Simulation summary

Q: What does HSE06 give for substitutional zinc (Zn_Al) near the interface in an amorphous Al2O3-on-InGaZnO4 stack, both layers amorphous (distance to interface 1 = 0.0 Å, in a-InGaZnO4, O coordination number 5) (remark: one site in one model; a metastable level; the glass itself may hold the carrier; involves a charge at which the stack's own anions bond to each other; this method missed its lab check)?
A: The +1/0 trap level above the valence band edge of amorphous InGaZnO4 is 1.94 eV, the trap depth below the conduction band of amorphous InGaZnO4, +1/0 transition is 0.68 eV, the +1/0 trap level above the valence band edge of amorphous Al2O3 is 1.55 eV and the trap depth below the conduction band of amorphous Al2O3, +1/0 transition is 3.89 eV.

Q: What does HSE06 give for a V_O complex with 2 N replacing 2 neighboring O, near the a-SiO2/a-InGaZnO4 interface (0.7 Å into the a-InGaZnO4 from interface 2) (remark: one site in one model; its depth differs with its charge; this method missed its lab check)?
A: The +2/+1 trap level above the valence band edge of amorphous InGaZnO4 is 0.98 eV.